Calculated properties

## ZrSnTe₄ (space group P2/m), [001] axis strained uniaxially by +2%
PBE+D3(BJ) results
cell volume per atom: 31 Å3/atom

## In₂GaAlO₆ (space group R3)
HSE03 results
computed min. direct gap: 3.751 eV

## W₃CrB₈ (space group P3m1)
SevenNet-l3i5 (machine-learned potential) results
bulk modulus: 323 GPa

## Zn₄SSeTe₂ (space group Pm), at 1.5 GPa
PBE results
electron band mass: 0.10 m0

## Sc₂Y₂AlN₅ (space group R3m), lattice fixed to that of Sc₂In₂AlN₅
PBEsol results
average nearest-neighbor distance ⟨dNN⟩: 2.209 Å
average Y-site bond length (6 nearest neighbors): 2.317 Å

## LiAgF₂ (space group Cm)
PBEsol results
formation enthalpy: -1.9 eV atom⁻¹

## Bi₂Se (space group I4₁/amd)
PBEsol results
remark: doubtful
density of electronic states g(E) within roughly 0.2 eV on either side of the Fermi level: 0.430 states/eV per atom

## ordered MgTe₀.₇₅S₀.₂₅ (space group Cm)
HSE06@PBE results
computed Eg: 2.6 eV